DFT results

ZrSn3S8, sheet, in-plane uniaxial ε = -0.75%, ⊥ shortest lattice translation; PBE0@PBE; ionization energy: 7.6 eV
GeC, sheet, +1.6% uniaxial strain along the shortest lattice vector, other dimensions fixed; MS2; ionization energy: 4.9 eV